When PdAu5Ag4 (Cmmm) is calculated with PET-OMat-S (machine-learned potential), the volume is 17.5 Å3/atom. When MnCo4Ga3 (P4/mmm) is calculated with PET-OMat-S (machine-learned potential), the volume is 11.9 Å3/atom.